Computed values

Bi₃SbSTe₅ [#8], neutral Te vacancy (site 3 of 5), 30-site supercell / HISS / calculated largest energy gap near the Fermi level 0.459 eV / calculated energy of the lowest unoccupied state relative to the highest occupied state 0.348 eV
ordered In₀.₂₅Al₀.₇₅As₀.₂₅Sb₀.₇₅ [#6], Te dopant on a Sb site (next to 2 Al and 2 In), sublattice concentration 1/12 / MGGAC / calculated largest energy gap near the Fermi level 1.352 eV / calculated energy of the lowest unoccupied state relative to the highest occupied state 0.000 eV